MnNiSTe [No. 156]
functional: HSE03
remark: doubtful
maximum local spin moment: 4.291 Bohr magnetons

CsVBr3 [P63/mmc]
functional: GGA-PBEsol
remark: not the ground state
maximum local spin moment: 2.482 Bohr magnetons
observed: ordered moment = 1.87 μB (CsNiCl3 type, for V, neutron diffraction)

TiVCo4Sn2 [P4/nmm], 2 + 2 superlattice
functional: GGA-PBEsol
maximum local spin moment: 1.027 Bohr magnetons

cobalt(II) bromide, free-standing 2D crystal
functional: LDA+U
maximum local spin moment: 2.567 Bohr magnetons

VGeO4 [Cmmm], 1 + 1 superlattice
functional: revPBE
maximum local spin moment: 0.783 Bohr magnetons

gadolinium scandate [No. 156], (1,1) superlattice
functional: GGA-PBEsol
maximum local spin moment: 6.893 Bohr magnetons

manganese disulfide, free-standing 2D crystal, 180°-twisted bilayer, S-on-S stacking
functional: r²SCAN
maximum local spin moment: 2.924 Bohr magnetons

NiClBr, free-standing 2D crystal, bilayer, 180° twist, Cl on top of Ni
functional: MS2
maximum local spin moment: 1.587 Bohr magnetons

LaGdPt2Bi2 [No. 115], (1,1) superlattice
functional: GGA-PBE
maximum local spin moment: 6.804 Bohr magnetons